Calculated properties

AlSn (C2/m, monoclinic) by PBE+D3(BJ) => heat of formation 0.12 eV/atom
Sn₂Mo₂N₅F₅ (Pm, monoclinic) by PET-MAD-S 1.6 (machine-learned potential) => heat of formation -1.04 eV/atom
Y₃Sc₃GaN₇ (R3m, rhombohedral) by PBE => heat of formation -1.50 eV/atom
SnMoSSe₃ (P3m1, trigonal) by rSCAN (remark: doubtful: it includes the strain energy of another functional's geometry) => heat of formation -0.37 eV/atom
BaSrZr₂O₆ (P4/mmm, tetragonal) by revPBE (remark: doubtful: it includes the strain energy of another functional's geometry) => heat of formation -3.11 eV/atom
LaMoP₃ (Ama2, orthorhombic) by PBEsol => heat of formation -0.41 eV/atom
Ga₃V₃N₈ (P6̄, hexagonal) by LDA (remark: doubtful: it includes the strain energy of another functional's geometry) => heat of formation -0.93 eV/atom
TiMoSi4 (F222) by PET-MAD-S 1.6 (machine-learned potential) => heat of formation -0.47 eV/atom
BiGa₂AlN₄ (Pm, monoclinic) by PBEsol (remark: doubtful: it includes the strain energy of another functional's geometry) => heat of formation -0.27 eV/atom
Ca₃Al (Fm3̄m, cubic) by revTPSS => heat of formation -0.03 eV/atom
Ba₃Ga₃Si₂VO₁₄ (P321, trigonal) by LAK (remark: doubtful: it includes the strain energy of another functional's geometry) => heat of formation -2.86 eV/atom
Ce₂YLuO₆ (Pm, monoclinic) by r2SCAN (remark: doubtful: it includes the strain energy of another functional's geometry) => heat of formation -3.79 eV/atom
ordered Hf₀.₅Zr₀.₅O₂ (R3̄m, rhombohedral) by LAK => heat of formation -3.81 eV/atom
HfCr (P6̄m2, hexagonal) by LDA (remark: doubtful: it includes the strain energy of another functional's geometry) => heat of formation 0.60 eV/atom
Au₃Sn₂Sb₂ (Cm, monoclinic) by PBEsol => heat of formation -0.06 eV/atom
ZrSiC₂ (P3m1, trigonal) by PBEsol => heat of formation -0.02 eV/atom
Ag₄Cu₅Sn₂Sb (Cm, monoclinic) by PBEsol => heat of formation 0.07 eV/atom
ordered Sn₀.₅Ge₀.₂₅Si₀.₂₅ (R3m, rhombohedral) by PET-OMat-S (machine-learned potential) => heat of formation 0.10 eV/atom
HfWTe₄ (P2/m, monoclinic) by r2SCAN (remark: doubtful: it includes the strain energy of another functional's geometry) => heat of formation -0.36 eV/atom
K3Na3Cu6As4 (Cm) by PBEsol => heat of formation -0.24 eV/atom
La₂MnSn₄ (Cmmm, orthorhombic) by PBE => heat of formation -0.33 eV/atom
ZrMoN₂ (P3̄m1, trigonal), P3̄m1 ordered phase, 62% dissimilar pairs by optB88-vdW (remark: doubtful: it includes the strain energy of another functional's geometry) => heat of formation -1.08 eV/atom
PbSi (I-4m2) by PBEsol => heat of formation 0.50 eV/atom
K2LiOs2O6 (R-3) by LDA (remark: doubtful: it includes the strain energy of another functional's geometry) => heat of formation -1.54 eV/atom